Simulation summary

La2Ru5Si4 (space group Fmmm), neutral Si interstitial, 33-atom cell by r2SCAN+SOC (remark: doubtful: the average over energy may be far from the value at the Fermi level itself, and can even change the other way) => N(E) within ~0.4 eV of E$_{F}$ 0.320 states/eV per atom
HgGaSbTe (space group R3m), (11-20) surface, 8.9 Å film by LDA => ionization energy 5.1 eV
BeH$_{2}$(110) slab (space group I-42d, No. 122), 13.9-Å-thick slab by r²SCAN => ionization energy 7.9 eV
HfTe (space group P4/nmm, No. 129), two-dimensional (2D) nanosheet, 2-layer stack by LDA => workfunction 3.6 eV